DFT results

At the PBEsol level, wurtzite CdO (P63mc) (remark: doubtful) shows a C44 of 17.83 GPa, a ν_H of 0.426, an aggregate compressional wave velocity V_P of 4.355 km/s, a shear sound speed (polycrystalline) of 1.566 km/s and a θ_D^el of 208.9 K. As measured, CdO (NaCl structure, Fm-3m) has a Debye temperature of 255 K (diffraction, divalent-ion scattering factors, X-ray Debye-Waller factors). According to PET-OMat-S (machine-learned potential), LiAgSbNi3O8 (R3m, No. 160) has a C44 of 33.86 GPa.